Calculated properties

Compound; Space group; Case; Method; Remark; Result
MgNi21In6N7; R-3, rhombohedral; (02-21) surface plane, spin polarisation off; r²SCAN; -; surface energy σ 1.6 J m-2
half-Heusler ZrNiSn; F-43m, cubic; (100) surface plane, spin polarisation off; r²SCAN; -; surface energy σ 2.0 J m-2
Sc4Sn3O12; P-1, triclinic; carriers: electrons; HSE; -; "HSE06 conduction-band effective mass in the light-mass direction 0.44 m_e; HSE06 electron effective mass along the heaviest direction 0.51 m_e; assured DOS mass m_d* for electrons from HSE06 0.45 m_e; HSE06 Fermi surface complexity factor for electrons 1; assured electron complexity factor (HSE06) 1; minimum same-k energy spacing from the lowest conduction band to the next near the conduction band minimum in HSE06 0.98 eV"
Ga2Nb5N4; P-6m2, hexagonal; (20-21) surface plane; r²SCAN; -; surface energy σ 2.0 J m-2
In3BiTe; P21/m, monoclinic; (10-1) surface plane; RPBE; relaxed again to a c axis 8% longer than its try's; "DFT-RPBE adsorption energy E_ads of O 0.86 eV; ΔE_ads(CO) at the RPBE level -0.01 eV; DFT-RPBE adsorption energy of atomic oxygen minus that of CO 0.87 eV"
LaWN3; C2/c; (100) surface; r²SCAN; -; surface energy σ 1.2 J m-2
RbNb16Si4Te16; P4/m, tetragonal; -; r2SCAN+rVV10; -; "density 5.91 g/cm3; decomposition energy (negative if stable) -16 meV per atom; cohesive energy E_c 5.30 eV/atom; electronic density of states at the Fermi level N(E_F) 0.12 per eV per atom"
Mg3B2N4; P42/nnm; -; HSE; -; formation energy -0.9 eV/atom